Calculated properties

| Compound | Space group | System | Functional | Remark | Result |
|---|---|---|---|---|---|
| MoSiGe | P3212 | +1.5% biaxial strain in the (11-20) plane, other dimensions held | DFT (PBEsol) | - | energy relative to the unstrained cell 9.453 meV/atom; mean in-plane stress, positive in tension 7.071 GPa |
| Cs2Sc2Bi2S | I4/mmm | - | r2SCAN meta-GGA | - | density 5.367 g/cm³; mean distance to the nearest neighbour 3.001 Å; lattice constant a 5.013 Å; lattice constant c 19.84 Å; mean distance from the Sc site to its 2 nearest neighbours 2.506 Å |
| Cd₃Mg₃S₂Se₄ | P3m1, No. 156 | - | r2SCAN meta-GGA | - | electron effective mass 0.19 electron masses |
| Ga₅ScN₆ | Pmm2, No. 25 | - | DFT-LDA | doubtful: it includes the strain energy of another functional's geometry | formation energy -0.87 eV per atom |
| thortveitite-type Mg2As2O7 | C2/m | - | PBEsol0 | - | onset of strong absorption (10 per μm) 7.129 eV; reflectance at 589 nm 6.273 %; refractive index at 589 nm 1.668; extinction coefficient at 589 nm 0.000; refractive index at 193 nm 1.908; extinction coefficient at 193 nm 0.047 |
| Sn₂Te₃ | P1, No. 1 | +1% biaxial strain in the (001) plane, other dimensions held | r2SCAN meta-GGA | - | energy relative to the unstrained cell 0.632 meV/atom; mean in-plane stress, positive in tension 0.301 GPa |
| TaAgCu4 | F-43m | - | DFT (PBEsol) | - | formation energy 0.08 eV per atom |
| CdPb₄SeTe₄ | Imm2, No. 44 | - | r2SCAN+rVV10 | - | formation energy -0.50 eV per atom |